- interstitial H near the interface of SiO2 on the polar faces of 4H-SiC (model 3), 4.9 Å into the 4H-SiC from interface 1, the Si face, (0001), of 4H-SiC against SiO2, bonded to 1 C + 1 Si at charge +1, bonded to 3 Si at charge -1: TASK (remark: one site in one model; the same calculation in HSE06 missed its lab check) U_eff (q = 0) -1.54 eV
- H_i near the interfaces of the ZrO2/SiO2/Si(001) stack, 0.7 Å into a-SiO2 from interface 2 (first SiO2-ZrO2 interface), bonded to 1 O for q = +1, to 2 Zr for q = -1: HISS (remark: one site in one model; the H stays a proton, with its electrons on the stack's own atoms; its depth differs with its charge; the same calculation in HSE06 missed its lab check) U_eff (q = 0) -1.59 eV